Simulation summary

compound  symmetry  functional  remark  density [g/cm³]  mean distance to the nearest neighbour [Å]  lattice constant a [Å]  lattice constant c [Å]  mean distance from the Mn site to its 12 nearest neighbours [Å]
MnAg2  P4/nmm  DFT-PBEsol  not the ground state  9.671  2.721  2.816  11.72  2.721